First-principles data

We ran PBE+D3(BJ) on a neutral Mo vacancy (site 2 of 2) in Mo2Ta2S7Se (P3m1) (36-atom cell) and found that its mean outward NN displacement Δr around the defect is 0.028 Å and its displacement d_max of the most displaced host atom is 0.316 Å.
When a neutral Fe-on-Ni antisite in FeNiB2 (Amm2) (24-atom cell) is calculated with PBEsol, the mean outward NN displacement Δr around the defect is -0.029 Å and the displacement d_max of the most displaced host atom is 0.063 Å.
We ran r2SCAN on a neutral Se-on-Cd antisite defect (next to 3 Se and 1 Te) in Cd3Se2Te (Cmc2_1, orthorhombic) (36-atom cell) and found that its mean outward NN displacement Δr around the defect is 0.082 Å and its displacement d_max of the most displaced host atom is 0.221 Å.
When a neutral missing Se atom in MoSSe (P-6m2, hexagonal) (24-atom cell) is calculated with PBE+D3(BJ), the mean outward NN displacement Δr around the defect is -0.049 Å and the displacement d_max of the most displaced host atom is 0.063 Å.
When a neutral P-on-Al antisite (next to 3 As and 1 P) in Al3PAs2 (P3m1) (under +1.2% of biaxial strain in the (0001) plane ({111} on the underlying cubic axes), 24-atom cell) is calculated with PBEsol, the mean outward NN displacement Δr around the defect is 0.007 Å and the displacement d_max of the most displaced host atom is 0.092 Å.
When a neutral missing Mo atom in TiNb2MoN4 (Pmm2, orthorhombic) (32-atom cell) is calculated with PBEsol, the mean outward NN displacement Δr around the defect is 0.095 Å and the displacement d_max of the most displaced host atom is 0.128 Å.
We ran PBEsol on a neutral missing Pd atom (6-fold site) in LaPd5 (P6/mmm, hexagonal) (36-atom cell) and found that its mean outward NN displacement Δr around the defect is -0.074 Å and its displacement d_max of the most displaced host atom is 0.170 Å.
We ran r2SCAN+D3(BJ) on a neutral Se-on-S antisite defect in ordered InSe0.75S0.25 (P3m1, trigonal) (32-atom cell) and found that its mean outward NN displacement Δr around the defect is 0.037 Å and its displacement d_max of the most displaced host atom is 0.039 Å.
We ran PBEsol on a neutral missing As atom (next to 4 In) in In3GaP2As2 (Amm2, orthorhombic) (32-atom cell) and found that its mean outward NN displacement Δr around the defect is -0.379 Å and its displacement d_max of the most displaced host atom is 0.416 Å.
When a neutral Sb-on-Ga antisite (site 4 of 4) in InGa4AlSb6 (P3m1) (36-atom cell) is calculated with PBE, the mean outward NN displacement Δr around the defect is 0.250 Å and the displacement d_max of the most displaced host atom is 0.257 Å.
When a neutral missing O atom (6-fold site) in hexagonal lanthanum oxide (30-atom cell) is calculated with PBEsol, the mean outward NN displacement Δr around the defect is 0.070 Å and the displacement d_max of the most displaced host atom is 0.070 Å.
When a neutral Co vacancy in CoC2N2S2 (C2/m) (28-atom cell) is calculated with rVV10, the mean outward NN displacement Δr around the defect is 0.222 Å and the displacement d_max of the most displaced host atom is 0.385 Å.
We ran r2SCAN on a neutral missing O atom (site 1 of 2) in NaLaW2O8 (sodium lanthanum tungstate) (C2, monoclinic) (24-atom cell) and found that its mean outward NN displacement Δr around the defect is 0.036 Å and its displacement d_max of the most displaced host atom is 0.180 Å.
When a neutral S-on-Ni antisite defect in dwornikite (H2NiSO5) (36-atom cell) is calculated with PBE, the mean outward NN displacement Δr around the defect is 0.278 Å and the displacement d_max of the most displaced host atom is 0.896 Å.
We ran rev-vdW-DF2 on a neutral missing Mo atom in MoTaS4 (P-6m2, hexagonal) (24-atom cell) and found that its mean outward NN displacement Δr around the defect is 0.045 Å and its displacement d_max of the most displaced host atom is 0.060 Å.
We ran PBEsol on a neutral Si-on-W antisite defect in C11b tungsten disilicide (27-atom cell) and found that its mean outward NN displacement Δr around the defect is 0.027 Å and its displacement d_max of the most displaced host atom is 0.043 Å.
When a neutral Se-on-Ga antisite defect (site 2 of 3) in InGa3TeSe3 (P3m1, trigonal) (under +2% of biaxial strain in the (0001) plane (on the ordered crystal's own axes), 32-atom cell) is calculated with PBE+D3(BJ), the mean outward NN displacement Δr around the defect is 0.188 Å and the displacement d_max of the most displaced host atom is 0.751 Å.
When a neutral W-on-Zn antisite in ZnWO4 (P2/c) (24-atom cell) is calculated with PBEsol, the mean outward NN displacement Δr around the defect is -0.089 Å and the displacement d_max of the most displaced host atom is 0.136 Å.
We ran PBEsol on a neutral Zr vacancy (4-fold site) in HfZr2TiO8 (I-4) (24-atom cell) and found that its mean outward NN displacement Δr around the defect is 0.344 Å and its displacement d_max of the most displaced host atom is 0.840 Å.
When a neutral Zr-on-Ti antisite defect in HfZrTiN3 (P3m1, trigonal) (24-atom cell) is calculated with PBEsol, the mean outward NN displacement Δr around the defect is 0.055 Å and the displacement d_max of the most displaced host atom is 0.060 Å.
We ran PBEsol on a neutral Sb vacancy (site 3 of 3) in In3GaAl2Sb6 (P-4m2) (24-atom cell) and found that its mean outward NN displacement Δr around the defect is -0.262 Å and its displacement d_max of the most displaced host atom is 1.048 Å.
When a neutral C-on-N antisite defect in CrMoCN (P-6m2, hexagonal) (32-atom cell) is calculated with PBEsol, the mean outward NN displacement Δr around the defect is 0.002 Å and the displacement d_max of the most displaced host atom is 0.013 Å.
When a neutral missing N atom in ZrN (zirconium nitride) (I4/mmm, tetragonal) (under +3% of biaxial strain in the (001) plane, 32-atom cell) is calculated with PBE, the mean outward NN displacement Δr around the defect is 0.065 Å and the displacement d_max of the most displaced host atom is 0.087 Å.
We ran PBE on a neutral S-on-Se antisite (site 1 of 2) in Zn3SSe2 (P63mc) (36-atom cell) and found that its mean outward NN displacement Δr around the defect is -0.091 Å and its displacement d_max of the most displaced host atom is 0.092 Å.
We ran PBEsol on a neutral missing Ga atom in SrGa2 (strontium digallide) (P6/mmm, hexagonal) (24-atom cell) and found that its mean outward NN displacement Δr around the defect is 0.058 Å and its displacement d_max of the most displaced host atom is 0.058 Å.
We ran r2SCAN on a neutral missing Ge atom in RuNiGeSi (P2_1, monoclinic) (32-atom cell) and found that its mean outward NN displacement Δr around the defect is -0.056 Å and its displacement d_max of the most displaced host atom is 0.228 Å.
When a neutral Zr-on-Nb antisite defect in ZrNbN2 (P-6m2, hexagonal) (36-atom cell) is calculated with PBE, the mean outward NN displacement Δr around the defect is 0.043 Å and the displacement d_max of the most displaced host atom is 0.045 Å.
When a neutral missing Si atom (site 7 of 8) in ordered Sn0.2Si0.8 (Cm, monoclinic) (30-atom cell) is calculated with PBEsol, the mean outward NN displacement Δr around the defect is -0.475 Å and the displacement d_max of the most displaced host atom is 2.032 Å.
We ran PBE on a neutral Ga vacancy in InGaAsSb (R3m) (28-atom cell) and found that its mean outward NN displacement Δr around the defect is -0.347 Å and its displacement d_max of the most displaced host atom is 0.356 Å.
When a neutral missing Lu atom in spinel Lu2CdSe4 (28-atom cell) is calculated with PBEsol, the mean outward NN displacement Δr around the defect is -0.019 Å and the displacement d_max of the most displaced host atom is 0.272 Å.
When a neutral Ga-on-In antisite (site 3 of 3) in In3Ga2AlP6 (P3m1) (36-atom cell) is calculated with PBE, the mean outward NN displacement Δr around the defect is -0.139 Å and the displacement d_max of the most displaced host atom is 0.173 Å.
When a neutral Al-on-As antisite defect (next to 1 Ga and 3 In) in In2GaAlAs4 (R3m, rhombohedral) (32-atom cell) is calculated with PBEsol, the mean outward NN displacement Δr around the defect is 0.030 Å and the displacement d_max of the most displaced host atom is 0.090 Å.